Simulation summary

## LiSrCaMg2AlN4 (P2/m), (201) slab
DFT-r2SCAN results
surface formation energy: 1.1 J m⁻²

## W3CoB3 (Cmcm)
revTPSS results
magnetic moment per atom: 0.0 Bohr magnetons per atom

## Zn4GaAl5Se12 (P1), (1-10) slab
r2SCAN+rVV10 results
surface formation energy: 0.6 J m⁻²

## Li2ScO2F (Pmmn)
DFT-HSE06 results
theoretical VBM–CBM gap: 6.2 eV

## Na2Mg5B4N8 (C222)
DFT-r2SCAN results
compression modulus: 71 GPa

## Gd6AcSc7O14 (R-3)
DFT-r2SCAN results
maximum local magnetic moment: 6.87 Bohr magnetons
saturation magnetization: 0.00 T
min(E_non-FM) − EFM: -4 meV per magnetic atom

## CsTa8Ga2Sb4 (P4/mmm)
DFT-r2SCAN results
cell volume per atom: 24 A^3/atom

## CuS4O13 (P-1)
r2SCAN+U+rVV10 results
formation energy per atom: -1.2 eV atom⁻¹

## Cs2LiAlAsP (Pbam), (010) slab
r2SCAN+rVV10 results
ionization energy: 1.4 eV

## NiPt3Al6 (P-3m1)
DFT-r2SCAN results
cell volume per atom: 15 A^3/atom

## As2O5 (Pnna)
DFT-HSE06 results
theoretical smallest direct gap: 3.95 eV
bandgap calculated with spin–orbit coupling (SOC): 3.95 eV
theoretical density: 3.94 g/cm^3
ΔE vs. competing phases: 19 meV per atom
expt.: As2O5 (phase not stated): density = 4.32 g/cm³ (amorphous powder)

## Bi3Sb2Br2 (R-3m)
RPBE results
remark: on (0001)
RPBE potential of zero charge U_PZC: 0.14 V
EDL capacitance calculated with the RPBE functional: 13.3 μF/cm²

## RaZnAlSbTe2 (P2221)
r2SCAN+D4 results
theoretical density: 5.92 g/cm^3
ΔE vs. competing phases: 83 meV per atom

## Gd6O(CO3)6(OH)4 (P3)
DFT-r2SCAN results
cell volume per atom: 11 A^3/atom

## Sn7Nb12O44 (P-1)
DFT-HSE06 results
theoretical smallest direct gap: 4.25 eV

## Na16W7TeO32 (P-43m)
DFT-r2SCAN results
G: 34 GPa
modulus of elasticity in tension: 85 GPa

## Pd3Au3Hg2Cd5 (C2/m), (001) slab
RPBE results
remark: relaxed again to a volume 9% larger than its try's
O adsorption energy (RPBE): 2.21 eV
RPBE adsorption energy of OOH: 4.28 eV
O adsorption energy minus OOH adsorption energy (RPBE): -2.07 eV

## Ni2Pt5O12 (P2/m)
r2SCAN+U results
maximum local magnetic moment: 1.69 Bohr magnetons
saturation magnetization: 0.00 T
min(E_non-FM) − EFM: -20 meV per magnetic atom

## MgB12H12 (R3)
DFT-r2SCAN results
magnetic moment per atom: 0.0 Bohr magnetons per atom

## BeReON2H (Pm)
r2SCAN+rVV10 results
theoretical density: 8.11 g/cm^3
ΔE vs. competing phases: 21 meV per atom
E_coh: 5.62 eV atom⁻¹

## K2YHfAu4 (P4/mmm)
DFT-PBEsol results
compression modulus: 45 GPa

## Sr7ZnMn16F48 (P31m)
DFT-HSE06 results
cell volume per atom: 16 A^3/atom

## CoPd2 (P6_3/mmc)
DFT-r2SCAN results
cell volume per atom: 14 A^3/atom

## RePt7 (Fm-3m)
DFT-r2SCAN results
maximum local magnetic moment: 1.07 Bohr magnetons
saturation magnetization: 0.22 T
magnitude of the spin polarization at the Fermi level: 6 %
min(E_non-FM) − EFM: 6.9 meV per magnetic atom